DFT results

[r2SCAN+rVV10 shifted to the HSE06 gap] NpCaBr6 (C2/m): static index of refraction (electronic only) = 1.88, optical permittivity ε_opt = 3.55, refractive index at 589 nm = 1.94, birefringence Δn at long wavelengths = 0.038, optical birefringence at 589 nm = 0.044, reciprocal dispersive power = 19
[r2SCAN+rVV10 shifted to the HSE06 gap] NpCCl (C2/m): static index of refraction (electronic only) = 3.97, optical permittivity ε_opt = 15.8, refractive index at 589 nm = 3.21, birefringence Δn at long wavelengths = 1.651, optical birefringence at 589 nm = 1.719, energy at which direct absorption first reaches 1 per micrometre = 0.52 eV
[r2SCAN+rVV10 shifted to the HSE06 gap] Sc2IBr2 (C2/m): static index of refraction (electronic only) = 2.69, optical permittivity ε_opt = 7.23, refractive index at 589 nm = 1.90, birefringence Δn at long wavelengths = 0.115, optical birefringence at 589 nm = 0.361, energy at which direct absorption first reaches 1 per micrometre = 1.18 eV
[r2SCAN+rVV10 shifted to the HSE06 gap] Sn3As4 (P-43m): static index of refraction (electronic only) = 3.85, optical permittivity ε_opt = 14.8, refractive index at 589 nm = 5.08, energy at which direct absorption first reaches 1 per micrometre = 1.20 eV, computed absorption onset energy minus bandgap = 0.11 eV, energy at which direct absorption first reaches 10 per micrometre = 1.80 eV
[r2SCAN shifted to the HSE06 gap] CuNdSrS3 (Pnma): static index of refraction (electronic only) = 2.43, optical permittivity ε_opt = 5.92, refractive index at 589 nm = 2.60, birefringence Δn at long wavelengths = 0.094, optical birefringence at 589 nm = 0.095, energy at which direct absorption first reaches 1 per micrometre = 2.63 eV
[r2SCAN+rVV10 shifted to the HSE06 gap] ordered Cs0.5Na0.5MgBi (P4mm): static index of refraction (electronic only) = 3.06, optical permittivity ε_opt = 9.39, refractive index at 589 nm = 3.72, birefringence Δn at long wavelengths = 0.187, optical birefringence at 589 nm = 0.033, energy at which direct absorption first reaches 1 per micrometre = 0.81 eV
[r2SCAN+U shifted to the HSE06 gap] WNbBa2O6 (Fm-3m): static index of refraction (electronic only) = 2.82, optical permittivity ε_opt = 7.92, refractive index at 589 nm = 1.32, energy at which direct absorption first reaches 1 per micrometre = 1.59 eV, computed absorption onset energy minus bandgap = 1.24 eV, energy at which direct absorption first reaches 10 per micrometre = 1.67 eV
[r2SCAN shifted to the HSE06 gap] HfURb2O6 (Fm-3m): static index of refraction (electronic only) = 2.06, optical permittivity ε_opt = 4.23, refractive index at 589 nm = 2.12, reciprocal dispersive power = 23, energy at which direct absorption first reaches 1 per micrometre = 4.29 eV, computed absorption onset energy minus bandgap = 0.56 eV
[r2SCAN shifted to the HSE06 gap] NaTl2Sc3F12 (R-3m): static index of refraction (electronic only) = 1.55, optical permittivity ε_opt = 2.42, refractive index at 589 nm = 1.57, birefringence Δn at long wavelengths = 0.034, optical birefringence at 589 nm = 0.037, reciprocal dispersive power = 44
[r2SCAN+rVV10 shifted to the HSE06 gap] ULa2K2Se6 (C2/m): static index of refraction (electronic only) = 2.13, optical permittivity ε_opt = 4.54, refractive index at 589 nm = 2.22, birefringence Δn at long wavelengths = 0.171, optical birefringence at 589 nm = 0.209, energy at which direct absorption first reaches 1 per micrometre = 3.49 eV
[r2SCAN shifted to the HSE06 gap] Ba3CO3Cl4 (Pnma): static index of refraction (electronic only) = 1.72, optical permittivity ε_opt = 2.97, refractive index at 589 nm = 1.74, birefringence Δn at long wavelengths = 0.040, optical birefringence at 589 nm = 0.042, reciprocal dispersive power = 52
[r2SCAN+U shifted to the HSE06 gap] Mn8Sr16O29 (P1): static index of refraction (electronic only) = 2.09, optical permittivity ε_opt = 4.37, refractive index at 589 nm = 2.20, birefringence Δn at long wavelengths = 0.025, optical birefringence at 589 nm = 0.053, energy at which direct absorption first reaches 1 per micrometre = 2.70 eV